Simulation summary

gas-phase reaction In(CH2SiMe3)Cl2 → InCl2 + CH2SiMe3; a collision-limit estimate on CCSD(T)//PBE0-D3(BJ) (remark: not checked against measurements); log10 of the upper limit to the high-pressure-limit rate constant (s⁻¹) at 200 °C: -10.3; log10 of the upper limit to the high-pressure-limit rate constant (s⁻¹) at 300 °C: -5.0; log10 of the upper limit to the high-pressure-limit rate constant (s⁻¹) at 400 °C: -1.3
gas-phase reaction ZrCl(OMe)3 → ZrCl(OMe)2 + OMe; a collision-limit estimate on ωB97M-V//PBE0-D3(BJ) (remark: not checked against measurements); log10 of the upper limit to the high-pressure-limit rate constant (s⁻¹) at 200 °C: -31.9; log10 of the upper limit to the high-pressure-limit rate constant (s⁻¹) at 300 °C: -22.8; log10 of the upper limit to the high-pressure-limit rate constant (s⁻¹) at 400 °C: -16.4
the gas-phase reaction SiH3F → SiH2F + H; a collision-limit estimate on r2SCAN-D4//PBE0-D3(BJ) (remark: not checked against measurements); log10 of the upper limit to the high-pressure-limit rate constant (s⁻¹) at 200 °C: -24.1; log10 of the upper limit to the high-pressure-limit rate constant (s⁻¹) at 300 °C: -16.8; log10 of the upper limit to the high-pressure-limit rate constant (s⁻¹) at 400 °C: -11.8
gas-phase reaction BiMe2(OMe) → BiMe2 + OMe; a collision-limit estimate on ωB97M(2)//PBE0-D3(BJ) (remark: not checked against measurements); log10 of the upper limit to the high-pressure-limit rate constant (s⁻¹) at 200 °C: -9.6; log10 of the upper limit to the high-pressure-limit rate constant (s⁻¹) at 300 °C: -4.7; log10 of the upper limit to the high-pressure-limit rate constant (s⁻¹) at 400 °C: -1.3
gas-phase reaction NiBr → Ni + Br; a collision-limit estimate on PBE0-D3(BJ) (remark: not checked against measurements; a ground state's spin is unsure); log10 of the upper limit to the high-pressure-limit rate constant (s⁻¹) at 200 °C: -20.4; log10 of the upper limit to the high-pressure-limit rate constant (s⁻¹) at 300 °C: -14.2; log10 of the upper limit to the high-pressure-limit rate constant (s⁻¹) at 400 °C: -9.9
gas-phase reaction ZnMe(CF3) → ZnMe + CF3; a collision-limit estimate on PBE0-D3(BJ) (remark: not checked against measurements); log10 of the upper limit to the high-pressure-limit rate constant (s⁻¹) at 200 °C: -14.1; log10 of the upper limit to the high-pressure-limit rate constant (s⁻¹) at 300 °C: -8.4; log10 of the upper limit to the high-pressure-limit rate constant (s⁻¹) at 400 °C: -4.5
the gas-phase reaction Pb(NEt2)2 → Pb(NEt2) + NEt2; a collision-limit estimate on CCSD(T)//PBE0-D3(BJ) (remark: not checked against measurements); log10 of the upper limit to the high-pressure-limit rate constant (s⁻¹) at 200 °C: -0.8; log10 of the upper limit to the high-pressure-limit rate constant (s⁻¹) at 300 °C: 2.9; log10 of the upper limit to the high-pressure-limit rate constant (s⁻¹) at 400 °C: 5.4
the gas-phase reaction Bi(NiPr2)3 → Bi(NiPr2)2 + NiPr2; a collision-limit estimate on r2SCAN-D4//PBE0-D3(BJ) (remark: not checked against measurements); log10 of the upper limit to the high-pressure-limit rate constant (s⁻¹) at 200 °C: 7.4; log10 of the upper limit to the high-pressure-limit rate constant (s⁻¹) at 300 °C: 9.9; log10 of the upper limit to the high-pressure-limit rate constant (s⁻¹) at 400 °C: 11.6
gas-phase reaction POCl3 → PCl3 + O; a collision-limit estimate on CCSD(T)//PBE0-D3(BJ) (remark: not checked against measurements); log10 of the upper limit to the high-pressure-limit rate constant (s⁻¹) at 200 °C: -38.2; log10 of the upper limit to the high-pressure-limit rate constant (s⁻¹) at 300 °C: -28.5; log10 of the upper limit to the high-pressure-limit rate constant (s⁻¹) at 400 °C: -21.6
the gas-phase reaction ZnHPh → ZnH + Ph; a collision-limit estimate on ωB97M-V//PBE0-D3(BJ) (remark: not checked against measurements); log10 of the upper limit to the high-pressure-limit rate constant (s⁻¹) at 200 °C: -20.4; log10 of the upper limit to the high-pressure-limit rate constant (s⁻¹) at 300 °C: -13.7; log10 of the upper limit to the high-pressure-limit rate constant (s⁻¹) at 400 °C: -9.1
gas-phase reaction Ge(allyl)Me3 → GeMe3 + allyl; a collision-limit estimate on CCSD(T)//PBE0-D3(BJ) (remark: not checked against measurements; the program warned about an electronic state); log10 of the upper limit to the high-pressure-limit rate constant (s⁻¹) at 200 °C: -12.3; log10 of the upper limit to the high-pressure-limit rate constant (s⁻¹) at 300 °C: -6.9; log10 of the upper limit to the high-pressure-limit rate constant (s⁻¹) at 400 °C: -3.1
gas-phase reaction SiBr → Si + Br; a collision-limit estimate on PBE0-D3(BJ) (remark: not checked against measurements); log10 of the upper limit to the high-pressure-limit rate constant (s⁻¹) at 200 °C: -25.7; log10 of the upper limit to the high-pressure-limit rate constant (s⁻¹) at 300 °C: -18.6; log10 of the upper limit to the high-pressure-limit rate constant (s⁻¹) at 400 °C: -13.7
gas-phase reaction AlCl(NH2)2 → Al(NH2)2 + Cl; a collision-limit estimate on CCSD(T)//PBE0-D3(BJ) (remark: not checked against measurements); log10 of the upper limit to the high-pressure-limit rate constant (s⁻¹) at 200 °C: -38.8; log10 of the upper limit to the high-pressure-limit rate constant (s⁻¹) at 300 °C: -29.1; log10 of the upper limit to the high-pressure-limit rate constant (s⁻¹) at 400 °C: -22.3
gas-phase reaction BHMe2 → BHMe + Me; a collision-limit estimate on CCSD(T)//PBE0-D3(BJ) (remark: not checked against measurements); log10 of the upper limit to the high-pressure-limit rate constant (s⁻¹) at 200 °C: -29.5; log10 of the upper limit to the high-pressure-limit rate constant (s⁻¹) at 300 °C: -21.1; log10 of the upper limit to the high-pressure-limit rate constant (s⁻¹) at 400 °C: -15.3
gas-phase reaction TiCl3(NHiPr) → TiCl3 + NHiPr; a collision-limit estimate on CCSD(T)//PBE0-D3(BJ) (remark: not checked against measurements); log10 of the upper limit to the high-pressure-limit rate constant (s⁻¹) at 200 °C: -17.8; log10 of the upper limit to the high-pressure-limit rate constant (s⁻¹) at 300 °C: -11.2; log10 of the upper limit to the high-pressure-limit rate constant (s⁻¹) at 400 °C: -6.6
gas-phase reaction TeMe(NiPr2) → TeMe + NiPr2; a collision-limit estimate on CCSD(T)//PBE0-D3(BJ) (remark: not checked against measurements; spin-orbit coupling is treated only roughly); log10 of the upper limit to the high-pressure-limit rate constant (s⁻¹) at 200 °C: 0.3; log10 of the upper limit to the high-pressure-limit rate constant (s⁻¹) at 300 °C: 3.6; log10 of the upper limit to the high-pressure-limit rate constant (s⁻¹) at 400 °C: 5.9
gas-phase reaction SbCl2(NEt2) → SbCl2 + NEt2; a collision-limit estimate on ωB97M-V//PBE0-D3(BJ) (remark: not checked against measurements); log10 of the upper limit to the high-pressure-limit rate constant (s⁻¹) at 200 °C: -6.0; log10 of the upper limit to the high-pressure-limit rate constant (s⁻¹) at 300 °C: -1.6; log10 of the upper limit to the high-pressure-limit rate constant (s⁻¹) at 400 °C: 1.5
gas-phase reaction BiMe2(NHMe) → BiMe2 + NHMe; a collision-limit estimate on ωB97M-V//PBE0-D3(BJ) (remark: not checked against measurements); log10 of the upper limit to the high-pressure-limit rate constant (s⁻¹) at 200 °C: -3.4; log10 of the upper limit to the high-pressure-limit rate constant (s⁻¹) at 300 °C: 0.4; log10 of the upper limit to the high-pressure-limit rate constant (s⁻¹) at 400 °C: 3.1
the gas-phase reaction Zr(NH2)4 → Zr(NH2)3 + NH2; a collision-limit estimate on ωB97M(2)//PBE0-D3(BJ) (remark: not checked against measurements); log10 of the upper limit to the high-pressure-limit rate constant (s⁻¹) at 200 °C: -28.1; log10 of the upper limit to the high-pressure-limit rate constant (s⁻¹) at 300 °C: -20.1; log10 of the upper limit to the high-pressure-limit rate constant (s⁻¹) at 400 °C: -14.5
gas-phase reaction MoOF3 → MoOF2 + F; a collision-limit estimate on ωB97M-V//PBE0-D3(BJ) (remark: not checked against measurements); log10 of the upper limit to the high-pressure-limit rate constant (s⁻¹) at 200 °C: -32.8; log10 of the upper limit to the high-pressure-limit rate constant (s⁻¹) at 300 °C: -24.2; log10 of the upper limit to the high-pressure-limit rate constant (s⁻¹) at 400 °C: -18.1
the gas-phase reaction GeF2Cl2 → GeFCl2 + F; a collision-limit estimate on ωB97M(2)//PBE0-D3(BJ) (remark: not checked against measurements); log10 of the upper limit to the high-pressure-limit rate constant (s⁻¹) at 200 °C: -38.4; log10 of the upper limit to the high-pressure-limit rate constant (s⁻¹) at 300 °C: -28.6; log10 of the upper limit to the high-pressure-limit rate constant (s⁻¹) at 400 °C: -21.7
the gas-phase reaction CoCl → Co + Cl; a collision-limit estimate on ωB97M(2)//PBE0-D3(BJ) (remark: not checked against measurements); log10 of the upper limit to the high-pressure-limit rate constant (s⁻¹) at 200 °C: -24.6; log10 of the upper limit to the high-pressure-limit rate constant (s⁻¹) at 300 °C: -17.7; log10 of the upper limit to the high-pressure-limit rate constant (s⁻¹) at 400 °C: -12.8
gas-phase reaction SnMe(NMe2)3 → Sn(NMe2)3 + Me; a collision-limit estimate on CCSD(T)//PBE0-D3(BJ) (remark: not checked against measurements); log10 of the upper limit to the high-pressure-limit rate constant (s⁻¹) at 200 °C: -11.1; log10 of the upper limit to the high-pressure-limit rate constant (s⁻¹) at 300 °C: -6.0; log10 of the upper limit to the high-pressure-limit rate constant (s⁻¹) at 400 °C: -2.4
gas-phase reaction SbH2(OEt) → SbH2 + OEt; a collision-limit estimate on ωB97M(2)//PBE0-D3(BJ) (remark: not checked against measurements); log10 of the upper limit to the high-pressure-limit rate constant (s⁻¹) at 200 °C: -11.4; log10 of the upper limit to the high-pressure-limit rate constant (s⁻¹) at 300 °C: -6.1; log10 of the upper limit to the high-pressure-limit rate constant (s⁻¹) at 400 °C: -2.4